{"formula": "β′-AgZn", "sg": "Pm-3m, cubic", "xc": "MS2", "density of states N(E) averaged over approximately EF ± 0.2 eV [states/eV per atom]": 0.235, "average vF [10⁵ m/s]": 15.09}
{"formula": "K3NaCuCl6", "sg": "R-3m", "xc": "SCAN", "total magnetic moment per atom [μ_B/atom]": 0.09}